WC gives zinc-blende BAs (-1.5% uniaxial strain along [110]) a calculated band gap of 0.93 eV. When unstrained BAs (zincblende, F-43m) is measured, the band gap is 1.82 eV.
GGA-PBE gives B1 ZrN (-2.25% biaxial strain in the (001) plane, other dimensions held) a calculated band gap of 0.00 eV. When unstrained ZrN (NaCl type, Fm-3m) is measured, the band gap is 0 eV (a metal, no gap).
HSE03 gives HP3-SiS2 a calculated band gap of 3.82 eV.
GGA-PBE gives cubic ZnTe [No. 216] (at 1 GPa) a calculated band gap of 1.42 eV. In the lab, ZnTe (cubic, F-43m) at ambient pressure shows a band gap of 2.26 eV (300 K).